Computed values

Compound	Space group	Case	Theory	net magnetization [μB per atom]
LiLaVO$_4$	P4/nmm	(100) surface plane, film thickness 3.8 Å	DFT-PBE	0.1